* TlCu2Bi (Pmmn, No. 59): r²SCAN volume per atom 20.6 Å³/atom